Calculated properties

formula & space group & theory & mean atomic volume [Å3/atom] \\
\hline
Sc$_4$AsP$_2$Se & P2/m & r²SCAN & 19.6 \\